DFT results

| Formula | Space group | Case | Method | Result |
|---|---|---|---|---|
| Ag₂InAlSe₄ | #82 | - | r2SCAN+rVV10 | κ_L along the highest-κ direction at 300 K (r2SCAN, BTE) 0.54 W/(m·K) |
| spinel ZnGa2O4 | Fd-3m | - | r2SCAN | κ_L along the highest-κ direction at 300 K (r2SCAN, BTE) 23.79 W/(m·K) |
| Y3InSe6 | Cmc21 | - | r2SCAN+rVV10 | κ_L along the highest-κ direction at 300 K (r2SCAN, BTE) 2.50 W/(m·K) |
| defect chalcopyrite zinc aluminum telluride | - | - | r2SCAN | κ_L along the highest-κ direction at 300 K (r2SCAN, BTE) 6.60 W/(m·K) |
| AgIn₅Te₈ | #111 | - | r2SCAN+rVV10 | κ_L along the highest-κ direction at 300 K (r2SCAN, BTE) 2.20 W/(m·K) |
| alpha-zinc pyrovanadate | - | - | r2SCAN | κ_L along the highest-κ direction at 300 K (r2SCAN, BTE) 2.76 W/(m·K) |
| Na₂ZnPtO₄ | #10 | - | r2SCAN | κ_L along the highest-κ direction at 300 K (r2SCAN, BTE) 15.24 W/(m·K) |
| zinc thioaluminate (ZnAl₂S₄) | #227 | - | r2SCAN | κ_L along the highest-κ direction at 300 K (r2SCAN, BTE) 11.79 W/(m·K) |
| Aurivillius-phase strontium bismuth tantalate | #36 | - | r2SCAN | κ_L along the highest-κ direction at 300 K (r2SCAN, BTE) 2.08 W/(m·K) |
| cadmium pyroborate (Cd₂B₂O₅) | #2 | - | r2SCAN | κ_L along the highest-κ direction at 300 K (r2SCAN, BTE) 3.06 W/(m·K) |
| CaLaMgTaO₆ | #7 | - | r2SCAN | κ_L along the highest-κ direction at 300 K (r2SCAN, BTE) 3.68 W/(m·K) |
| MgCd₂S₃ | #36 | - | r2SCAN+rVV10 | κ_L along the highest-κ direction at 300 K (r2SCAN, BTE) 6.94 W/(m·K) |
| alpha-magnesium pyrovanadate | - | - | r2SCAN | κ_L along the highest-κ direction at 300 K (r2SCAN, BTE) 7.37 W/(m·K) |
| NaSmTe₂ | #166 | temperature: 300 | r2SCAN | κ_L along the highest-κ direction at 300 K (r2SCAN, BTE) 2.35 W/(m·K); average lattice thermal conductivity κ_L at 300 K without isotope scattering (Boltzmann transport equation, r2SCAN) 1.93 W/(m·K); four-phonon contribution to the total scattering rate of heat-carrying phonons at 300 K (BTE, r2SCAN) 15.0 %; MFP below which phonons contribute 50% of κ_lat at 300 K (r²SCAN, BTE) 15.2 nm; phononic thermal conductivity κ_ph parallel to the crystallographic a axis at 300 K from the BTE at the r2SCAN level 2.35 W/(m·K); lattice thermal cond. κ_latt ∥ b (T = 300 K, r2SCAN, Boltzmann eq.) 2.35 W/(m·K) |
| Al₂SiSe | #122 | - | r2SCAN | κ_L along the highest-κ direction at 300 K (r2SCAN, BTE) 18.44 W/(m·K) |
| HgBeTe₂ | #122 | - | r2SCAN | κ_L along the highest-κ direction at 300 K (r2SCAN, BTE) 1.72 W/(m·K); r2SCAN isotope effect P = (κ_pure − κ_nat)/κ_nat on the lattice thermal conductivity at 300 K 0.46 % |
| AgCdGaS₃ | #8 | - | r2SCAN | κ_L along the highest-κ direction at 300 K (r2SCAN, BTE) 1.96 W/(m·K) |
| MgHgTe₂ | #160 | - | r2SCAN | κ_L along the highest-κ direction at 300 K (r2SCAN, BTE) 2.01 W/(m·K); average lattice thermal conductivity κ_L at 300 K without isotope scattering (Boltzmann transport equation, r2SCAN) 1.80 W/(m·K); four-phonon contribution to the total scattering rate of heat-carrying phonons at 300 K (BTE, r2SCAN) 31.1 %; MFP below which phonons contribute 50% of κ_lat at 300 K (r²SCAN, BTE) 22.6 nm; phononic thermal conductivity κ_ph parallel to the crystallographic a axis at 300 K from the BTE at the r2SCAN level 2.01 W/(m·K); lattice thermal cond. κ_latt ∥ b (T = 300 K, r2SCAN, Boltzmann eq.) 2.01 W/(m·K) |
| In₄Sb₂Se₉ | #165 | - | r2SCAN | κ_L along the highest-κ direction at 300 K (r2SCAN, BTE) 0.90 W/(m·K) |
| pseudobrookite-type Sc₂TiO₅ | - | temperature: 300 | r2SCAN | κ_L along the highest-κ direction at 300 K (r2SCAN, BTE) 9.54 W/(m·K); average lattice thermal conductivity κ_L at 300 K without isotope scattering (Boltzmann transport equation, r2SCAN) 8.99 W/(m·K); four-phonon contribution to the total scattering rate of heat-carrying phonons at 300 K (BTE, r2SCAN) 7.9 %; MFP below which phonons contribute 50% of κ_lat at 300 K (r²SCAN, BTE) 40.4 nm; phononic thermal conductivity κ_ph parallel to the crystallographic a axis at 300 K from the BTE at the r2SCAN level 9.26 W/(m·K); lattice thermal cond. κ_latt ∥ b (T = 300 K, r2SCAN, Boltzmann eq.) 8.12 W/(m·K) |
| Cu2Ga2TeS3 | C2 | - | r2SCAN | κ_L along the highest-κ direction at 300 K (r2SCAN, BTE) 8.62 W/(m·K); r2SCAN isotope effect P = (κ_pure − κ_nat)/κ_nat on the lattice thermal conductivity at 300 K 0.94 % |
| strontium indate (SrIn₂O₄) | #227 | - | r2SCAN | κ_L along the highest-κ direction at 300 K (r2SCAN, BTE) 9.71 W/(m·K) |
| zirconium germanate (ZrGeO₄) | #88 | temperature: 300 | r2SCAN | κ_L along the highest-κ direction at 300 K (r2SCAN, BTE) 14.97 W/(m·K); average lattice thermal conductivity κ_L at 300 K without isotope scattering (Boltzmann transport equation, r2SCAN) 13.41 W/(m·K); four-phonon contribution to the total scattering rate of heat-carrying phonons at 300 K (BTE, r2SCAN) 1.9 %; MFP below which phonons contribute 50% of κ_lat at 300 K (r²SCAN, BTE) 32.0 nm; phononic thermal conductivity κ_ph parallel to the crystallographic a axis at 300 K from the BTE at the r2SCAN level 14.97 W/(m·K); lattice thermal cond. κ_latt ∥ b (T = 300 K, r2SCAN, Boltzmann eq.) 14.97 W/(m·K) |
| ZnAl₂GeN₄ | #31 | temperature: 300 | r2SCAN | κ_L along the highest-κ direction at 300 K (r2SCAN, BTE) 75.56 W/(m·K); average lattice thermal conductivity κ_L at 300 K without isotope scattering (Boltzmann transport equation, r2SCAN) 76.02 W/(m·K); four-phonon contribution to the total scattering rate of heat-carrying phonons at 300 K (BTE, r2SCAN) 2.8 %; MFP below which phonons contribute 50% of κ_lat at 300 K (r²SCAN, BTE) 593.3 nm; phononic thermal conductivity κ_ph parallel to the crystallographic a axis at 300 K from the BTE at the r2SCAN level 74.37 W/(m·K); lattice thermal cond. κ_latt ∥ b (T = 300 K, r2SCAN, Boltzmann eq.) 63.60 W/(m·K) |
| Tl₂BaTe₂ | #164 | temperature: 300 | r2SCAN+rVV10 | κ_L along the highest-κ direction at 300 K (r2SCAN, BTE) 1.05 W/(m·K); average lattice thermal conductivity κ_L at 300 K without isotope scattering (Boltzmann transport equation, r2SCAN) 0.92 W/(m·K); four-phonon contribution to the total scattering rate of heat-carrying phonons at 300 K (BTE, r2SCAN) 15.0 %; MFP below which phonons contribute 50% of κ_lat at 300 K (r²SCAN, BTE) 9.5 nm; phononic thermal conductivity κ_ph parallel to the crystallographic a axis at 300 K from the BTE at the r2SCAN level 1.05 W/(m·K); lattice thermal cond. κ_latt ∥ b (T = 300 K, r2SCAN, Boltzmann eq.) 1.05 W/(m·K) |
| Nd2O2S | P-3m1 | - | r2SCAN+rVV10 | κ_L along the highest-κ direction at 300 K (r2SCAN, BTE) 17.62 W/(m·K) |
| SrSc₂S₄ | #62 | - | r2SCAN+rVV10 | κ_L along the highest-κ direction at 300 K (r2SCAN, BTE) 6.51 W/(m·K) |
| MgZnSi₂P₄ | #82 | - | r2SCAN | κ_L along the highest-κ direction at 300 K (r2SCAN, BTE) 19.50 W/(m·K) |
| wurtzite-stannite Cu2ZnGeS4 | Pmn21 | - | r2SCAN | κ_L along the highest-κ direction at 300 K (r2SCAN, BTE) 9.23 W/(m·K) |
| Cu₂CdSiS₄ | #31 | - | r2SCAN | κ_L along the highest-κ direction at 300 K (r2SCAN, BTE) 4.34 W/(m·K) |
| Zn4BeS5 | I-4 | temperature: 300 | r2SCAN | κ_L along the highest-κ direction at 300 K (r2SCAN, BTE) 18.32 W/(m·K); average lattice thermal conductivity κ_L at 300 K without isotope scattering (Boltzmann transport equation, r2SCAN) 18.90 W/(m·K); four-phonon contribution to the total scattering rate of heat-carrying phonons at 300 K (BTE, r2SCAN) 8.6 %; MFP below which phonons contribute 50% of κ_lat at 300 K (r²SCAN, BTE) 332.3 nm; phononic thermal conductivity κ_ph parallel to the crystallographic a axis at 300 K from the BTE at the r2SCAN level 18.32 W/(m·K); lattice thermal cond. κ_latt ∥ b (T = 300 K, r2SCAN, Boltzmann eq.) 18.32 W/(m·K) |
| In5As3Se3 | Cm | temperature: 300 | r2SCAN+rVV10 | κ_L along the highest-κ direction at 300 K (r2SCAN, BTE) 5.77 W/(m·K); average lattice thermal conductivity κ_L at 300 K without isotope scattering (Boltzmann transport equation, r2SCAN) 5.11 W/(m·K); four-phonon contribution to the total scattering rate of heat-carrying phonons at 300 K (BTE, r2SCAN) 11.0 %; MFP below which phonons contribute 50% of κ_lat at 300 K (r²SCAN, BTE) 112.6 nm; phononic thermal conductivity κ_ph parallel to the crystallographic a axis at 300 K from the BTE at the r2SCAN level 5.47 W/(m·K); lattice thermal cond. κ_latt ∥ b (T = 300 K, r2SCAN, Boltzmann eq.) 4.12 W/(m·K) |